Simulation summary

Formula; Space group; Method; Remark; Excess enthalpy over a mechanical mixture of P-3m1 Sn2SeS3 and P-3m1 Hf2SeS3 [meV per atom]
HfSn3Se2S6; C2/m; DFT-PBEsol; doubtful: it includes the strain energy of another functional's geometry; 53.75
HfSnSeS3; C2/m; DFT-PBEsol; doubtful: it includes the strain energy of another functional's geometry; 52.33